Relaxed structures from a DFT study of La on Zr's site next to Sc on Zr's site in ZrO2 (P21/c)

They can include metastable forms, forms that only their symmetry keeps from distorting, and reference structures, such as a clean host or a free molecule. Many lattices were held, and may come from another functional. Learned potentials proposed many of the starting structures, and made any amorphous part.

A supercell with the defect (1 La, 96 O, 1 Sc and 46 Zr atoms, charge -1, net moment 1 μB), relaxed in HSE06:
144
Lattice="-4.2917 -10.4497 -5.2508 4.2917 -10.4497 5.2508 -11.1685 5.2249 5.2802" pbc="T T T"
Zr -3.367 -10.218 -3.711
O -4.95 -9.123 -2.701
O -4.509 -11.801 -2.464
O -4.498 -6.59 -2.495
O -2.63 -14.79 -1.821
O -7.774 -9.548 -1.831
O -2.604 -9.544 -1.836
O -2.647 -4.383 -1.819
Zr -6.061 -10.671 -1.515
Zr -6.069 -5.46 -1.523
Zr -3.829 -13.286 -1.093
Zr -8.969 -8.059 -1.085
Zr -3.822 -8.069 -1.084
O -2.031 -17.413 -0.783
O -7.261 -12.167 -0.787
O -2.134 -12.16 -0.787
O -7.256 -6.955 -0.783
O -12.416 -6.94 -0.773
O -2.108 -6.937 -0.78
O -0.219 -9.183 -0.186
O -5.396 -14.392 -0.114
O -0.238 -14.392 -0.13
O -10.533 -9.178 -0.103
O -5.38 -9.185 -0.097
O -10.507 -3.955 -0.112
O -5.42 -3.976 -0.103
O -0.228 -3.975 -0.112
O -0.094 -19.482 0.02
O -4.933 -11.717 0.146
O -10.08 -6.495 0.137
O -4.928 -6.509 0.127
O -3.066 -13.964 0.809
O -8.203 -8.729 0.812
O -3.036 -8.746 0.8
O -13.249 -3.543 0.817
O -8.208 -3.482 0.832
O -3.095 -3.553 0.853
Zr -1.306 -18.057 1.12
Zr -1.356 -12.866 1.108
Zr -6.497 -12.839 1.111
Zr -11.646 -7.626 1.111
Zr -6.491 -7.626 1.114
Zr -1.348 -7.57 1.091
Zr -11.612 -2.391 1.13
Zr -6.492 -2.379 1.122
Zr -1.361 -2.427 1.122
Zr 0.86 -10.26 1.361
Zr 0.923 -15.447 1.523
Zr -4.227 -10.241 1.549
Zr -9.39 -5.008 1.535
Zr -4.279 -5.02 1.545
Zr 0.913 -5.013 1.532
Zr -4.237 0.246 1.514
Zr -4.262 -15.441 1.554
Zr -9.397 -10.23 1.551
O -2.557 -16.577 1.844
O -7.679 -11.338 1.848
O -7.669 -6.104 1.824
O -2.565 -6.136 1.846
O -7.683 -0.869 1.842
O -2.529 -0.897 1.828
O -2.548 -11.37 1.854
O -12.833 -6.134 1.864
O -0.774 -9.227 2.38
O -0.681 -14.381 2.496
O -5.813 -14.321 2.521
O -10.957 -9.091 2.523
O -5.802 -9.111 2.524
O -10.938 -3.88 2.513
O -5.825 -3.88 2.523
O -0.665 -3.902 2.516
O -5.81 1.35 2.528
O -0.226 -11.863 2.722
O -0.244 -6.586 2.739
O -5.358 -17.02 2.772
O -5.352 -11.79 2.769
O -10.488 -11.733 2.784
O -10.496 -6.567 2.754
O -5.362 -6.583 2.758
O -10.494 -1.338 2.774
O -5.361 -1.341 2.758
O 1.12 -9.514 3.295
O -8.625 -14.777 3.448
O -3.488 -14.782 3.447
O -8.624 -9.559 3.434
O -3.471 -9.566 3.447
O -8.635 -4.347 3.447
O -3.502 -4.35 3.449
O -8.644 0.913 3.442
Zr -6.926 -15.893 3.746
Zr -6.899 -10.654 3.742
Zr -12.084 -5.467 3.724
Zr -1.779 -5.45 3.733
Zr -6.918 -5.449 3.742
Zr -12.073 -0.217 3.749
Zr -6.924 -0.203 3.732
Zr -12.068 -10.671 3.767
Zr -1.725 -10.673 3.754
Zr -4.665 -13.27 4.172
Zr 0.445 -13.33 4.167
Zr -9.771 -13.241 4.189
Zr -9.823 -8.069 4.158
Zr -4.669 -8.061 4.166
Zr -9.811 -2.829 4.156
Zr -4.678 -2.837 4.164
Zr -9.862 2.421 4.177
Sc 0.449 -7.876 4.317
O -8.098 -6.975 4.427
O 2.142 -12.358 4.506
O -2.947 -12.168 4.476
O -8.079 -12.149 4.484
O -2.967 -6.95 4.47
O -8.108 -1.71 4.457
O -6.245 -3.953 5.137
O -6.242 -9.173 5.152
O -1.118 -9.161 5.171
O -10.983 -6.525 5.34
O -10.898 -11.672 5.412
O -5.761 -11.704 5.393
O -0.622 -11.719 5.381
O -5.787 -6.481 5.366
O -0.669 -6.447 5.414
O -10.934 -1.275 5.395
O -5.783 -1.26 5.388
O -10.913 3.916 5.494
O 1.329 -8.795 6.023
O -9.064 -8.742 6.056
O -3.931 -8.71 6.074
O -9.056 -3.503 6.059
O -3.912 -3.497 6.058
O -9.058 1.703 6.071
Zr -7.35 -7.596 6.365
Zr -2.209 -7.623 6.368
Zr -7.341 -2.364 6.36
Zr -5.114 -10.21 6.807
Zr -5.11 -5.002 6.801
O -8.631 -6.125 6.948
O -8.534 -11.355 7.113
O -3.382 -6.096 7.094
O -8.539 -0.889 7.108
O -6.582 -3.758 7.745
O -6.702 -9.115 7.785
O -6.181 -6.598 7.956
La -7.954 -5.295 9.064
